crystal & symmetry & theory & remark & energy relative to the composition-weighted average of MnCo$_{3}$Al$_{4}$ and MnRh$_{3}$Al$_{4}$ in their P4/mmm forms [meV atom⁻¹] \\
\hline
MnCoRh$_{2}$Al$_{4}$ & No. 107 & r2SCAN meta-GGA & doubtful: it includes the strain energy of another functional's geometry & 11.50 \\